Calculated properties

At the r2SCAN on HSE06 geometries level, the (H_i–Nb_Hf) defect complex in monoclinic hafnia (charge +1, spin 1/2, about C1 symmetry, nucleus: O with 1 Nb at 2.15 Å and 3 Hf at 2.16 to 2.24 Å, 2.15 Å from the atom with the most spin) (remark: in a test radical the isotropic part was over 25% off the all-electron value) shows an isotropic ¹⁷O hyperfine coupling a of -3.34 MHz and an axial ¹⁷O hyperfine coupling b (A∥ = a + 2b) of -3.09 MHz.
At the r2SCAN+rVV10 level, the band of the bend of NH bonded to Hf and Si (one mode per cell) at the reacting site before the step N-Hf(NH2)(NEtMe)2* + NH3 → N-Hf(NH2)2(NEtMe)* + HNEtMe (earlier: Hf(NEtMe)4 binds at N-H and loses NEtMe as HNEtMe, then NH3 replaces the grafted group's NEtMe with NH2, releasing HNEtMe) on β-Si3N4(0001) surface terminated with 6.0 NH2 and 6.0 NH per nm² (1.5 nm² supercell) (remark: not checked against measurements) shows an infrared intensity (per cell, field normal to the surface) of 130 km/mol.
At the PW6B95-D3(BJ)//ωB97X-D3(BJ) level, the product complex of the gas-phase protolysis Ir(hfac)(CO)2 + HCl → IrCl(CO)2 + Hhfac (singlet; Hhfac: hexafluoroacetylacetone (enol), hfac: hexafluoroacetylacetonate) (remark: not checked against measurements) shows an enthalpy at 298 K relative to the separated reactants of -3.6 kJ/mol.
According to G0W0@ωB97X-D3(BJ)//ωB97X-D3(BJ), gaseous NCl2 (name: nitrogen dichloride) (remark: not checked against measurements) has a binding energy of occupied level 13 (counted from the highest, with levels of like energy grouped) of 22.5 eV, a binding energy of occupied level 14 (counted from the highest, with levels of like energy grouped) of 26.6 eV, a binding energy of occupied level 15 (counted from the highest, with levels of like energy grouped) of 30.2 eV and a binding energy of occupied level 16 (counted from the highest, with levels of like energy grouped) of 31.0 eV.
According to BEEF-vdW on rev-vdW-DF2 geometries, an ordered monolayer of the thiol C6H5F9S (R-SH → RS* + H*, R = 1H,1H,2H,2H-perfluorohexyl, H* on a surface anion) on adsorbate-free rutile-type TiO2(110) (3.49 molecules/nm², 2 per cell) (remark: this kind of calculation missed its lab check; sensitive to the slab's thickness; such changes were mostly too negative; protons moved, so the layer isn't quite the equation's product) has a change in work function on coating (the step in the vacuum level, with no band bending) of 0.22 eV.
At the rev-vdW-DF2 level, C2H6 on the Al/Ru-terminated (110) surface of RuAl (remark: this method missed its lab check on binding energies) shows a harmonic free energy of adsorption at 10 Pa (200 °C) of 0.65 eV, a harmonic free energy of adsorption at 10 Pa (300 °C) of 0.85 eV and a harmonic free energy of adsorption at 10 Pa (400 °C) of 1.06 eV.
At the r2SCAN on HSE06 geometries level, Ti_Al in wurtzite aluminum nitride (charge state -1, S = 1, approximately C_3v symmetry) shows a net spin on all the Al atoms of 0.19 electrons, a net spin on all the N atoms of 0.26 electrons and a net spin on all the Ti atoms of 1.55 electrons.
At the rev-vdW-DF2 level, Ir(Me-amd)(CO)2 adsorbed on Ir(111) precovered with 5.6 CO per nm² (1.61 nm² cell, Me-amd: N,N'-dimethylacetamidinate) shows a longest Ir-C bond length within the adsorbate of 2.07 Å and a longest C-O bond length within the adsorbate of 1.18 Å.